Computed values

* monoclinic Sr$_2$Ir$_2$Sn (C2/c, no. 15): DFT (r2SCAN) energy of formation -0.55 eV/atom
* monoclinic Ce$_3$Y$_2$ThS$_6$ (C2/m, no. 12): DFT (r2SCAN) energy of formation -2.27 eV/atom
* LaVAs3 (Pbcm): DFT (r2SCAN) energy of formation -0.94 eV/atom
* monoclinic NiPt$_5$ (C2/m, no. 12): DFT (r2SCAN) energy of formation -0.05 eV/atom
* monoclinic Pt$_2$Zn$_3$ (C2/m, no. 12): DFT (r2SCAN) energy of formation -0.50 eV/atom
* monoclinic Ag$_8$Zn$_2$Al (C2/m, no. 12): DFT (r2SCAN) energy of formation -0.02 eV/atom
* monoclinic KBiZnTe$_3$ (P2$_1$/m, no. 11): r²SCAN+rVV10 energy of formation -0.64 eV/atom
* tetragonal CaMnGa$_3$ (I$\bar{4}$m2, no. 119): DFT (r2SCAN) energy of formation -0.43 eV/atom
* NbRuPt2 (P4/mmm): DFT (r2SCAN) energy of formation -0.58 eV/atom
* Cu3Te2Se (Imm2): DFT (r2SCAN) energy of formation -0.10 eV/atom
* monoclinic K$_6$ICl$_5$ (C2/m, no. 12): r²SCAN+rVV10 energy of formation -2.17 eV/atom
* tetragonal RaCe$_2$Mn$_2$O$_7$ (I4/mmm, no. 139): r²SCAN+U energy of formation -2.96 eV/atom